{"compound": "La3SbBiAs", "space_group": "C2/c", "system": "at 1.5 GPa", "method": "r²SCAN+SOC", "density of states within about 0.4 eV of the Fermi level [states/eV per atom]": 0.167}
{"compound": "Cd3HgTl4Cl4", "space_group": "I-42m", "method": "optB88-vdW", "density of states within about 0.4 eV of the Fermi level [states/eV per atom]": 0.095}
{"compound": "PdTeSe", "space_group": "P2_1/c", "system": "+1.6% uniaxial strain along [010], other dimensions held", "method": "rVV10", "density of states within about 0.4 eV of the Fermi level [states/eV per atom]": 0.596, "energy relative to the unstrained cell [meV/atom]": 2.012, "uniaxial stress, positive in tension [GPa]": 1.580}
{"compound": "cadmium oxide", "space_group": "Fm-3m", "method": "vdW-DF3-opt1", "density of states within about 0.4 eV of the Fermi level [states/eV per atom]": 0.310}
{"compound": "Pt2PdSi", "space_group": "Fmmm", "method": "DFT-HSE06", "density of states within about 0.4 eV of the Fermi level [states/eV per atom]": 0.222}
{"compound": "HgPd2Cu3", "space_group": "P-3m1", "method": "vdW-DF-cx", "density of states within about 0.4 eV of the Fermi level [states/eV per atom]": 0.355}
{"compound": "TaMoIr10", "space_group": "C2/m", "method": "WC", "density of states within about 0.4 eV of the Fermi level [states/eV per atom]": 0.681}
{"compound": "W2Co6AlCu3", "space_group": "I4mm", "method": "DFT-r2SCAN", "remark": "doubtful", "density of states within about 0.4 eV of the Fermi level [states/eV per atom]": 0.689, "spin polarisation near the Fermi level [%]": -13.42, "largest spin moment on one atom [μB]": 1.749}